| compound | space group | case | functional | result |
|---|---|---|---|---|
| ZrS | P4/nmm | +2% uniaxial strain along [100] | HSE06 | near-Fermi-level density of states (DOS, window half-width ≈ 0.2 eV) 0.463 states/eV per atom; avg. Fermi velocity vF 6.177 10⁵ m/s |
| rhombohedral GaIn3NAs3 | R3m | - | SOGGA | near-Fermi-level density of states (DOS, window half-width ≈ 0.2 eV) 0.128 states/eV per atom |